Calculations on the V_O–V_O pair in hafnon (HfSiO4) (charge +2, atom: Hf with 6 O at 2.09 to 2.15 Å, 2.4 Å from the defect) with r2SCAN ΔSCF (remark: such values missed their lab check, which had only other elements; the frozen core may make Hf's shifts 10 to 20% too large) yield a Hf 4f core-level shift (CLS) referenced to the ideal bulk crystal of 0.73 eV, an initial-state Hf 4f binding-energy shift with respect to the pristine crystal of 0.82 eV and a screening contribution to the Hf 4f binding-energy shift with respect to the pristine crystal of -0.09 eV.